Calculations on the NaCl-type tin antimonide (110) surface (outermost layer a half-occupied layer of SnSb, subsurface SnSb) with r2SCAN+rVV10 yield a perpendicular relaxation of the outermost tin atoms away from the slab's central plane of -0.31 Å and a perpendicular relaxation of the outermost antimony atoms away from the slab's central plane of 0.07 Å.
Calculations on the TbNiAl₂ (001) surface in Cmcm (outermost layer Al, subsurface TbNi) with DFT (r2SCAN) yield a perpendicular relaxation of the outermost aluminum atoms away from the slab's central plane of -0.12 Å.
With r2SCAN+rVV10, we obtain for the (010) surface of ZnInF3 in Cmcm (ending in In over 2 F) a perpendicular relaxation of the outermost indium atoms away from the slab's central plane of -0.14 Å.
With DFT (r2SCAN), we obtain for the (101) surface of β-Li2TiO3 in C2/c (ending in Li2TiO3 over Li2TiO3) a perpendicular relaxation of the outermost titanium atoms away from the slab's central plane of -0.12 Å.
Calculations on the Mg₆Bi₂PN (100) surface in Fm3̄m (outermost layer a half-occupied layer of Bi, subsurface Mg) with DFT (r2SCAN) yield a perpendicular relaxation of the outermost bismuth atoms away from the slab's central plane of -0.01 Å.
Calculations on the (12-1) surface of LiYSiO4 in P21/c (ending in O over O and 2 O) with DFT (r2SCAN) yield a perpendicular relaxation of the outermost oxygen atoms away from the slab's central plane of -0.07 Å.
Calculations on the BiCuO₃ (100) surface in Pnma (outermost layer Bi, subsurface 2 O) with DFT (r2SCAN) yield a perpendicular relaxation of the outermost bismuth atoms away from the slab's central plane of -0.27 Å.
With r2SCAN+rVV10, we obtain for the C₁₃H₁₃AgN₄O₃S (1̄11) surface in P1̄ (outermost layer H (out of C₂H), subsurface O (out of OH), a half-occupied layer of C₂H₂, H (out of OH), 2 C (out of C₂H) and H) a perpendicular relaxation of the outermost hydrogen atoms away from the slab's central plane of 0.10 Å.
Calculations on the La₂NiScO₆ (111) surface in P2₁/c (outermost layer 4 O, subsurface O) with r2SCAN+U yield a perpendicular relaxation of the outermost oxygen atoms away from the slab's central plane of -0.22 Å.
With r2SCAN+rVV10, we obtain for the C₁₂H₈Hg₂I₄N₆ (111) surface in P1̄ (outermost layer I (out of C₂N₂I), subsurface I, Hg, 2 H, H, C₂N₂ (out of C₂N₂I) and CN) a perpendicular relaxation of the outermost iodine atoms away from the slab's central plane of 0.03 Å.
Calculations on the hcp hafnium (101̄1) surface (outermost layer Hf, subsurface Hf) with DFT (r2SCAN) yield a perpendicular relaxation of the outermost hafnium atoms away from the slab's central plane of -0.09 Å.
With DFT (r2SCAN), we obtain for the Ho₂SbO₂ (101) surface in I4/mmm (outermost layer a half-occupied layer of Sb, subsurface O) a perpendicular relaxation of the outermost antimony atoms away from the slab's central plane of -0.66 Å.
With DFT (r2SCAN), we obtain for the La₂NbO₅ (321) surface in I4/m (outermost layer O, subsurface O and LaNbO) a perpendicular relaxation of the outermost oxygen atoms away from the slab's central plane of -0.27 Å.
Calculations on the ScMgPt₂Ga₄ (100) surface in Amm2 (outermost layer a half-occupied layer of MgPt, subsurface Ga) with DFT (r2SCAN) yield a perpendicular relaxation of the outermost magnesium atoms away from the slab's central plane of -0.41 Å and a perpendicular relaxation of the outermost platinum atoms away from the slab's central plane of -0.66 Å.
Calculations on the Cs₃CdCl₅ (100) surface in I4/mcm (outermost layer Cs (out of CsCl₂), subsurface 2 Cl (out of CsCl₂) and CsCdCl) with r2SCAN+rVV10 yield a perpendicular relaxation of the outermost cesium atoms away from the slab's central plane of -0.28 Å.
With DFT (r2SCAN), we obtain for the magnesium cobalt hydride (201) surface in P4/nmm (outermost layer 2 H (out of CoH₄), subsurface a half-occupied layer of Mg₂H₂, CoH₂ (out of CoH₄) and 2 Mg) a perpendicular relaxation of the outermost hydrogen atoms away from the slab's central plane of -0.10 Å.
With DFT (r2SCAN), we obtain for the ScNb₂O₆ (100) surface in P2₁/c (outermost layer O, subsurface Nb) a perpendicular relaxation of the outermost oxygen atoms away from the slab's central plane of -0.08 Å.
With DFT (r2SCAN), we obtain for the aluminum (100) surface (outermost layer Al, subsurface Al) a perpendicular relaxation of the outermost aluminum atoms away from the slab's central plane of -0.07 Å.
With DFT (r2SCAN), we obtain for the α-quartz silicon dioxide (011̄1) surface (outermost layer O, subsurface Si) a perpendicular relaxation of the outermost oxygen atoms away from the slab's central plane of -0.29 Å.
Calculations on the monoclinic gallium(II) telluride (201̄) surface (outermost layer Te, subsurface Te and Te) with r2SCAN+rVV10 yield a perpendicular relaxation of the outermost tellurium atoms away from the slab's central plane of -0.01 Å.
With r2SCAN+U, we obtain for the MnAlF₅ (001) surface in Cmcm (outermost layer a half-occupied layer of Mn, subsurface 2 F) a perpendicular relaxation of the outermost manganese atoms away from the slab's central plane of -1.48 Å.
With DFT (r2SCAN), we obtain for the Ca₂PdAl₃ (101̄0) surface in P6₃/mmc (outermost layer Ca₂Al, subsurface 2 Al) a perpendicular relaxation of the outermost aluminum atoms away from the slab's central plane of -0.04 Å and a perpendicular relaxation of the outermost calcium atoms away from the slab's central plane of 0.09 Å.
Calculations on the V₇Ge (111) surface in Pm3̄ (outermost layer a half-occupied layer of V, subsurface 3 V) with DFT (r2SCAN) yield a perpendicular relaxation of the outermost vanadium atoms away from the slab's central plane of -0.29 Å.
Calculations on the LaMgZn₂ (100) surface in Fm3̄m (outermost layer a half-occupied layer of Zn, subsurface LaMg) with DFT (r2SCAN) yield a perpendicular relaxation of the outermost zinc atoms away from the slab's central plane of 0.02 Å.
With DFT (r2SCAN), we obtain for the (001) surface of ZrPtSi in Pnma (ending in Zr over Si) a perpendicular relaxation of the outermost zirconium atoms away from the slab's central plane of -0.12 Å.
Calculations on the MgMo₂O₅ (110) surface in Cmcm (outermost layer 2 O, subsurface O) with r2SCAN+U yield a perpendicular relaxation of the outermost oxygen atoms away from the slab's central plane of -0.14 Å.
Calculations on the CsCl-type cobalt monosilicide (110) surface in Pm3̄m (outermost layer CoSi, subsurface CoSi) with DFT (r2SCAN) yield a perpendicular relaxation of the outermost silicon atoms away from the slab's central plane of 0.07 Å and a perpendicular relaxation of the outermost cobalt atoms away from the slab's central plane of -0.12 Å.
With r2SCAN+U+rVV10, we obtain for the K₂Co(CO₃)₂·4H₂O (100) surface in P2₁/c (outermost layer H, subsurface O) a perpendicular relaxation of the outermost hydrogen atoms away from the slab's central plane of -0.02 Å.
Calculations on the Fe₅Co₆Al (100) surface in Immm (outermost layer Fe₅Co₆Al, subsurface Fe₅Co₆Al) with DFT (r2SCAN) yield a perpendicular relaxation of the outermost iron atoms away from the slab's central plane of -0.03 Å, a perpendicular relaxation of the outermost aluminum atoms away from the slab's central plane of 0.07 Å and a perpendicular relaxation of the outermost cobalt atoms away from the slab's central plane of -0.08 Å.
With DFT (r2SCAN), we obtain for the (001) surface of Ni5Pt2 in C2/m (ending in Ni over Ni and Pt) a perpendicular relaxation of the outermost nickel atoms away from the slab's central plane of -0.11 Å.
Calculations on the LaPt₃Ga₄ (100) surface in P4/mmm (outermost layer a half-occupied layer of Pt₂Ga₂, subsurface LaPtGa₂) with DFT (r2SCAN) yield a perpendicular relaxation of the outermost platinum atoms away from the slab's central plane of -0.53 Å and a perpendicular relaxation of the outermost gallium atoms away from the slab's central plane of -0.18 Å.
Calculations on the Ca₃Ag₃Al (100) surface in C2/m (outermost layer Ca, subsurface Ag) with DFT (r2SCAN) yield a perpendicular relaxation of the outermost calcium atoms away from the slab's central plane of -0.15 Å.